According to RPBE, the (110) surface of Co2MnGe (Fm-3m) (slab: large) has an Ead of H using RPBE of -0.75 eV, an energy of adsorption of CH₃ (GGA-RPBE) of 0.54 eV and a RPBE adsorption energy difference ΔE_H − ΔE_CH₃ of -1.29 eV.
At the r2SCAN level, the (01-12) surface of BiZnO3 (R3) shows a surface formation energy of 0.5 J m⁻².
According to r2SCAN+U, IrO₂₄Ti₁₁ (C2, no. 5) has an elastic shear modulus of 63 GPa and an E of 171 GPa.
At the HSE06 level, aluminum antimonate (Pna2₁, no. 33) shows a calculated E_gap of 4.0 eV.